Task: estimate the HSE06 result for Cd2Zn3S2Te3 in R3m.
Answer: calculated energy band gap 0.98 eV

Task: estimate the HSE06+D3 result for C16H24Cl2N2O4 in P-1.
Answer: calculated energy band gap 2.59 eV

Task: estimate the evGW0@PBEsol result for Ga2InPAs2 in Imm2.
Answer: calculated energy band gap 1.29 eV

Task: estimate the LDA result for BaGe8Mg3O20 in Pm.
Answer: calculated energy band gap 2.34 eV

Q: What does PBEsol give for CoCu2Ti4 in R-3m (on the lattice of CoCu2Al4)?
A: The calculated energy band gap is 0.00 eV.

Task: estimate the rVV10 result for C12H10Cl2HgN2O4 in P-1.
Answer: calculated energy band gap 2.04 eV

Q: What does HSE06 give for F6Na2Sn in P-31m?
A: The calculated energy band gap is 7.65 eV.

Q: What does PBEsol give for Cs3NaNb4O12 in Im-3m?
A: The calculated energy band gap is 1.36 eV.

Task: estimate the LDA result for ordered Cd0.2Zn0.8Se0.6Te0.4 in Cm (+1.6% biaxial strain in the (001) plane, other dimensions held).
Answer: calculated energy band gap 0.42 eV

Q: What does mTASK give for C6H5ClN2O2 in Pc?
A: The calculated energy band gap is 2.06 eV.

Task: estimate the HSE06 result for C6H12O6Re2S2 in P-1 (at 8 GPa).
Answer: calculated energy band gap 2.16 eV

Q: What does HSE06 give for ordered Rb0.25K0.75GaH in Pm?
A: The calculated energy band gap is 0.00 eV.